Calculated properties

Crystal; Space group; System; Theory; Density of states within about 0.4 eV of the Fermi level [states/eV per atom]
Sc2Nb2AuAg; P1; ordered P1 structure; optB86b-vdW; 0.802